Computed values

With r²SCAN+D3(BJ)-ATM, we obtain for neutral v_F in AlHgCsF₆ (P312, No. 149) (calculated in a cell of 27 atoms) a net magnetic moment of the simulation cell (spin only) of 1 μ_B and a highest spin moment of any atom of 0.291 μ_B.
With r²SCAN+D3(BJ), we obtain for ordered InSe₁.₂₅S₀.₇₅ (Cm, No. 8) a CBM effective mass of 0.21 m₀.
Calculations on Si substituting for Ru in Ru2Al3 (I4/mmm) (1 in 10) with DFT-r2SCAN yield a substitution energy E_sub of 2.55 eV.
With DFT (LDA), we obtain for Nb₃SiC (Cmcm, No. 63) a DOS near EF (about ±0.4 eV) of 0.445 states/eV per atom.